{"formula": "half-Heusler VFeSb(110) on orthorhombic PbZrO₃(001)", "xc": "r²SCAN+rVV10", "work of separation [J/m²]": 1.67, "shortest distance across [Å]": 1.92, "interface dipole [eV]": 1.61}
{"formula": "ZrSi2 on GaSb(001)", "xc": "r2SCAN", "interface energy [J/m²]": 0.53}
{"formula": "orthorhombic LaAsTe(001) on tetragonal AlInAs₂(001) [zincblende (100)]", "xc": "r²SCAN+rVV10", "work of separation [J/m²]": 0.87, "shortest distance across [Å]": 2.94, "interface dipole [eV]": -0.74}
{"formula": "rhombohedral B₁₃C₂(01-12) on hexagonal Hf₅Si₃(10-10)", "xc": "r²SCAN+rVV10", "work of separation [J/m²]": 4.88, "shortest distance across [Å]": 2.21, "contact potential [eV]": 1.17}
{"formula": "R-3m PdCoO2(01-12) on P63mc CdBr2(0001) [4H polytype]", "xc": "r²SCAN+rVV10", "remark": "this method failed a lab check: work of separation", "work of separation [J/m²]": 0.34}
{"formula": "Cmcm TiSi2(021) on P63/mcm Hf5Ge3(10-10)", "xc": "r²SCAN+rVV10", "work of separation [J/m²]": 3.59, "shortest distance across [Å]": 2.51, "contact potential [eV]": 1.24}
{"formula": "Tl(0001)/brookite-type TiO₂(110)", "xc": "r²SCAN+rVV10 with HSE06 band edges", "electron barrier [eV]": 0.37}
{"formula": "a-Sc₀.₈Zr₀.₂O₀.₉₇N₀.₄₂ deposited on 4H-SiC", "xc": "r²SCAN with hybrid band edges", "remark": "a learned potential made the glass; this method failed a lab check: barrier for electrons", "electron barrier [eV]": -0.206}
{"formula": "I4/mmm Sr2TiO4(110) on P63mc CdS(11-20)", "xc": "r²SCAN+rVV10", "work of separation [J/m²]": 0.77, "shortest distance across [Å]": 2.22, "interface dipole [eV]": -0.97}
{"formula": "cubic Fe(110) on orthorhombic PbO(100)", "xc": "r²SCAN+rVV10", "remark": "this method failed a lab check: work of separation", "work of separation [J/m²]": 0.93}
{"formula": "hexagonal LiO(11-20) on a cubic TiPtSn(110) substrate", "xc": "r²SCAN+rVV10 with HSE06 band edges", "valence offset (film less substrate) [eV]": -2.21, "conduction offset (film less substrate) [eV]": 0.95}
{"formula": "LaH₂/c-BN(001) contact", "xc": "r2SCAN", "interface energy [J/m²]": 2.75}
{"formula": "rhombohedral KPrS₂(10-14) on an anti-Ruddlesden-Popper Ca₄P₂O(110) substrate", "xc": "r²SCAN+rVV10 with HSE06 band edges", "remark": "4f levels left out", "valence offset (film less substrate) [eV]": -1.98, "conduction offset (film less substrate) [eV]": -0.94}
{"formula": "P63/mmc MoSe2(0001) on P42/m La2Pd2O5(100)", "xc": "r²SCAN+rVV10", "work of separation [J/m²]": 0.45, "shortest distance across [Å]": 2.89, "interface dipole [eV]": 0.32}
{"formula": "rhombohedral LiCoO₂(10-14) on a tetragonal Ba₂ZnN₂(001) substrate", "xc": "r²SCAN+rVV10 with HSE06 band edges", "valence offset (film less substrate) [eV]": -2.06, "conduction offset (film less substrate) [eV]": 1.01}
{"formula": "Cr(110) on NbC(110) (rock salt structure)", "xc": "r²SCAN+rVV10", "work of separation [J/m²]": 4.41, "work of adhesion (at most twice the metal's surface energy) [J/m²]": 4.41, "contact angle [degrees]": 66, "spacing [Å]": 1.74}
{"formula": "Re/InAlAs₂(110) contact", "xc": "r²SCAN with HSE06 band edges", "remark": "this method failed a lab check: a barrier's change between two contacts on one III–V crystal; this method failed a lab check: a barrier's change between two nitrides or other such compounds on Si or Ge", "electron barrier [eV]": 0.29, "hole barrier [eV]": 1.07}
{"formula": "Cu₃Au(111)/C49-type TiSi₂(010)", "xc": "r²SCAN+rVV10", "work of separation [J/m²]": 2.70, "work of adhesion (at most twice the metal's surface energy) [J/m²]": 2.70, "contact angle [degrees]": 49, "spacing [Å]": 1.83}
{"formula": "cubic MgAl₂O₄(110) on antifluorite K₂Te(110)", "xc": "r²SCAN+rVV10", "work of separation [J/m²]": 0.77, "shortest distance across [Å]": 2.52, "interface dipole [eV]": 1.43}
{"formula": "interface of LaSc₀.₅Ga₀.₅O₃ with AgTaO₃, coherently strained to (001)-oriented AgTaO₃", "xc": "a dielectric-dependent hybrid with spin–orbit coupling", "hole barrier from the first layer into the second [eV]": -0.580, "calculated first layer's gap [eV]": 6.664, "calculated second layer's gap [eV]": 3.324}
{"formula": "ZrZn on Ge(110)", "xc": "r²SCAN with HSE06 band edges", "remark": "this method failed its lab check", "electron barrier [eV]": 0.50, "hole barrier [eV]": 0.16}
{"formula": "LuSi/Si(100) contact, with interfacial Al", "xc": "r2SCAN", "interface energy [J/m²]": 1.09}
{"formula": "interface of β-AlGa0.75In0.25O3 with β-Ga0.5Al1.5O3, coherently strained to (010)-oriented β-AlGa0.75In0.25O3", "xc": "a dielectric-dependent hybrid with spin–orbit coupling", "electron barrier from the first layer into the second [eV]": 0.875, "calculated first layer's gap [eV]": 5.796, "calculated second layer's gap [eV]": 6.736}
{"formula": "V₃W deposited on a-HfO₂", "xc": "r²SCAN with HSE06 band edges", "remark": "a learned potential made the glass; doubtful", "hole barrier [eV]": 4.174}
{"formula": "cubic HfRu(110) contact on cubic La₂Hf₂O₇(110)", "xc": "r²SCAN+rVV10 with HSE06 band edges", "remark": "this method failed a lab check: a barrier's change between two metals on one substrate", "electron barrier [eV]": 1.94, "hole barrier [eV]": 3.97}
{"formula": "2D heterostructure MoTe₂/SnSe", "xc": "r²SCAN+rVV10 with HSE06 band edges", "remark": "this method failed a lab check: barrier for holes", "hole barrier from the lower sheet into the upper [eV]": 0.358}
{"formula": "Pt₃Sn(111)/β-gallia-type Ga₂O₃(100)", "xc": "r²SCAN+rVV10 with HSE06 band edges", "electron barrier [eV]": 1.12}
{"formula": "P in place of Si at the interface of TaSi2(10-10) on Si(001)", "case": "1.12×10¹⁴ per cm²", "xc": "r2SCAN", "remark": "the contact is strongly strained; an idealized interface; this method failed its lab check", "energy relative to the main interface site (in place of Si, in the second atomic layer of TaSi2) [eV]": 0.26, "energy relative to the main interface site (in place of Si, in the interior of TaSi2) [eV]": 0.54}
{"formula": "tetragonal MnIr(110) on zinc-blende BeTe(110)", "xc": "r²SCAN+rVV10", "remark": "this method failed a lab check: work of separation", "work of separation [J/m²]": 2.16}
{"formula": "P21/m HfTe3(001) on Pm-3m KNiF3(110)", "xc": "r²SCAN+rVV10 with HSE06 band edges", "remark": "this method failed a lab check: a barrier's change between two metals on one substrate", "electron barrier [eV]": 2.18, "hole barrier [eV]": 4.06}
{"formula": "orthorhombic MgTi₂O₅(001) on a rhombohedral LiCoO₂(0001) substrate", "xc": "r²SCAN+rVV10 with HSE06 band edges", "valence offset (film less substrate) [eV]": -1.47, "conduction offset (film less substrate) [eV]": -1.27}
{"formula": "NiSi₂/Si(111) contact, with interfacial Pd", "xc": "r²SCAN with HSE06 band edges", "remark": "this method failed its lab check", "electron barrier [eV]": 0.69, "hole barrier [eV]": 0.43}